DFT results

| Formula | System | Functional | out-of-plane dipole change per cell with the reaction products still adsorbed (relative to the surface before reaction, positive outwards) [e Å] |
|---|---|---|---|
| low-cristobalite SiO2(101) with 4.9 Si–CH3 per square nanometre | etch step (*O)3Si(CH3) + HCl(g) → (*O)2SiCl(CH3) + *OH (HCl breaking the Si-O back bond), 1.63 nm² cell | r2SCAN+rVV10 | -0.19 |